Computed values

- La2NiN3 (Immm, no. 71), (101) surface: DFT-r2SCAN specific surface energy 1.17 J/m^2
- LaAuO3 (P2_1/c, no. 14): r²SCAN with the gap of HSE06, with independent particles max. principal RI (λ = 532 nm) 2.46
- orthorhombic SrGe2: DFT-HSE06 Nv*K* (electrons, HSE06) 5.2, me* (HSE06, lightest direction) 0.20 m_0, effective mass m* of electrons along the axis of largest mass from the HSE06 hybrid functional 1.70 m_0, HSE06 minimum direct CB1–CB2 splitting near the CBM 0.00 eV, assured electron Fermi-surface complexity factor Nv*K* at the HSE06 level 5.1, assured m*_DOS,e (HSE06) 1.17 m_0
- BaSrTa2O7 (Immm): DFT-HSE06 calculated minimum direct energy gap 4.23 eV, density ρ 7.32 g/cm³, energy above the lowest-energy combination of other phases -16 meV/atom